amorphous SiO₂ bearing 4.1 OH groups per square nanometer, F atom (in a molecule with no bond to the surface; bonded to H; accepting an H bond from O, donating an H bond to O) of intact adsorbed HF, coverage 0.69 per nm² by PBEsol ΔSCF on r²SCAN+rVV10 geometries (remark: its lab check passed, but had no case like this; one small patch, and a learned potential made the glass; the surface is metastable, as it has a lower form) -> BE(F 1s) relative to E_vac of the surface prior to adsorption (single-line experimental calibration) 692.57 eV
a-InGaZnO₄ at a low density of 5.24 g/cm³, O atom (bonded to 1 In, 2 Ga and 1 Zn; to 2 Ga and 1 Zn without the defect; 3.90 Å from the defect) at interstitial H (charge -1; as a hydroxyl; nearest metals In at 2.6 Å, Zn at 2.6 Å, Ga at 3.0 Å, Ga at 3.0 Å and Ga at 3.1 Å) by HSE06 on r²SCAN geometries (remark: such values missed their lab check; a learned potential made the glass; metals trap two of the electrons, and in HSE06 such forms are almost never as stable as charge +1) -> ¹⁷O quadrupolar coupling constant C_Q 3.90 MHz